Computed values

Q: What does r2SCAN give for a silver substitutional on aluminum (Ag_Al) in chalcopyrite copper aluminum diselenide (1/8 substitution) (remark: doubtful: the moment doesn't fit the electron count, so bands are partly filled on this k-mesh)?
A: The net spin moment of the cell is 0.593 μB and the largest spin moment on one atom is 0.038 μB.

Q: What does BLYP+U give for a manganese substitutional on thallium (Mn_Tl) (9-fold site) in Cl5 Fe1 Tl3 in Fmmm (1/12 substitution)?
A: The net spin moment of the cell is 20 μB and the largest spin moment on one atom is 4.496 μB.

Task: estimate the PBEsol result for Se substituting for F (site 3 of 3) in K3Ni2F7 in I4/mmm (1 in 14) (remark: not the ground state).
Answer: net spin moment of the cell 7 μB and largest spin moment on one atom 1.655 μB

Q: What does r2SCAN give for an indium substitutional on lead (In_Pb) in a sheet of Ca1 Cl2 O2 Pb2 (1/10 substitution)?
A: The net spin moment of the cell is 1 μB and the largest spin moment on one atom is 0.158 μB.

Q: What does PBEsol+U give for a tungsten substitutional on zirconium (W_Zr) in zirconium vanadate in Pa-3 (1/4 substitution) (remark: doubtful)?
A: The net spin moment of the cell is 0.500 μB and the largest spin moment on one atom is 0.136 μB.

Q: What does r²SCAN+D3(BJ) give for Ge substituting for As in K2NaInAs2 in C2/c (1 in 8)?
A: The net spin moment of the cell is 1 μB and the largest spin moment on one atom is 0.279 μB.

Task: estimate the PBEsol result for a cadmium substitutional on boron (Cd_B) in c-boron phosphide (1/27 substitution) (remark: doubtful).
Answer: net spin moment of the cell 0.403 μB and largest spin moment on one atom 0.018 μB

Task: estimate the PBEsol result for Au substituting for Cd (next to 3 O) in Cd3O2S in Cc (1 in 18).
Answer: net spin moment of the cell 0.904 μB and largest spin moment on one atom 0.192 μB